First-principles data

the gas-phase dissociative electron attachment e⁻ + TiH3Cl → TiH3⁻ + Cl / CCSD(T)//ωB97X-D3(BJ) (remark: not checked against measurements) / thermodynamic energy threshold E_thr at 0 K 3.45 eV
aqueous cleavage of the Sn-O bond of Sn(OH)3-OSn(OH)2CH3 (a cluster model of a tin-oxo resist) by water, hydrolysis pathway, in pure water, 3 extra water molecules treated explicitly / LC-ωPBE-D3(BJ)/SMD//B3LYP-D4 (remark: this method missed its lab check; the change with temperature is unreliable; the metal has fewer neighbors than in many solids, so may react far more easily than its film; the metal may hold too few waters; ωB97M-V's barriers on metals are below measured ones; forms with a further bridge, which can be much lower, were left out) / log10 k (Eyring, per bond, k in s⁻¹, 80 °C, pure water) 6.9 / log10 k (Eyring, per bond, k in s⁻¹, 160 °C, pure water) 7.9